DFT results

* methylated amorphous SiO2 (a model of SiOCH), with 2.8 Si-CH3 and 1.4 OH per nm², NH3 adsorbed on a full inhibitor layer of (dimethylamino)trimethylsilane (bound by SiMe3(NMe2) + H* → SiC3H9* + C2H7N; 0.7 per nm²), 1.45 nm² cell: transition-state theory on HSE06-D3(BJ)//r²SCAN+rVV10 (remark: r2SCAN+rVV10 missed its lab check on layers' densities and losses; one patch of a glass that a learned potential made; the slab may have a lower form) activation energy of non-dissociative desorption at 250 °C (Arrhenius) 0.25 eV, log10 of the rate coefficient for molecular desorption in s⁻¹ at 150 °C 11.0, log10 of the rate coefficient for molecular desorption in s⁻¹ at 250 °C 11.6, log10 of the rate coefficient for molecular desorption in s⁻¹ at 350 °C 12.0, log10 of the rate coefficient for molecular desorption in s⁻¹ at 450 °C 12.2